Computed values

Formula; System; Method; Isotropic hyperfine interaction with the oxygen-17 nucleus [MHz]; ¹⁷O anisotropic HFCC A_aniso (A∥ = A_iso + 2A_aniso) [MHz]; Electric quadrupole interaction constant eQV_zz/h of O-17 [MHz]; Atomic spin population (Voronoi partitioning) [electrons]
alpha-Al2O3; (F_O–Ca_Al) defect complex, charge +1, spin 1/2, about C1 symmetry, nucleus: O with 3 Al at 1.86 to 1.95 Å, 1 O at 2.12 Å and 1 Ca at 2.13 Å, 2.12 Å from the atom with the most spin; PBEsol on HSE06 geometries; -45.5; -58.6; -4.76; 0.362